Calculated properties

At the ωB97M-V//r2SCAN+rVV10 level, the reaction N-H* + HfCl4 → N-HfCl3* + HCl on NH2-terminated α-cristobalite SiO2(101) (4.9 NH2/nm²) (1.63 nm² cell) (remark: r2SCAN+rVV10 missed its lab check on barriers; the slab has a lower form; the surface is metastable, as it has a lower form) shows an activation barrier (from the adsorbed state) of 1.32 eV and a transition-state energy (relative to the separated reactants) of -0.52 eV.